DFT results

Mg8SiSn3 (Pm-3m), (111) surface, 7.7 Å film
functional: HISS
ionization potential: 3.78 eV

ScIrO₄(001) surface (P2₁/c, No. 14), film thickness 7.0 Å
functional: WC
ionization potential: 5.82 eV

Cu₂HfS₂Se(100) surface (C2/m, No. 12), film thickness 9.2 Å
functional: HSE12
ionization potential: 5.57 eV

BaAg₂SnS₂Se₂(100) surface (C2, No. 5), film thickness 12.3 Å
functional: vdW-DF-C09
ionization potential: 5.00 eV